Calculated properties

compound	space group	case	functional	remark	result
ZrSiC<sub>2</sub>	No. 156	+0.75% biaxial strain in the (0001) plane	revTPSS	-	hole mass (harmonic mean over directions) 0.322 m_e
CoNi<sub>4</sub>La	No. 65	-	PBEsol	-	volume 14 Å³ per atom
C<sub>18</sub>H<sub>8</sub>B<sub>2</sub>N<sub>4</sub>O<sub>4</sub>	No. 2	-	rVV10	doubtful	mean electron effective mass 2.55 electron masses
Zn<sub>2</sub>Fe<sub>5</sub>Si	No. 65	-	PBEsol	not the ground state	volume 11 Å³ per atom